AuAl (space group P2₁/m), 0.2 at.% Al-rich, unit cell with β = 92° | r2SCAN + dilute-defect thermodynamics (remark: this method missed its lab check on diffusion in compounds) | effective activation energy at 300 °C of diffusion by the Al vacancy, formation plus migration (across (001)): 2.11 eV | effective activation energy at 300 °C of diffusion by the Au interstitial, formation plus migration (across (001)): 3.31 eV